DFT results

PBE run on fcc cobalt, Ge_Co defect, 1 in 27 finished: density of states within about 0.4 eV of the Fermi level = 1.144 states/eV per atom, spin polarisation near the Fermi level = -63.98 %, net spin moment of the cell = 41.12 μB, largest spin moment on one atom = 1.665 μB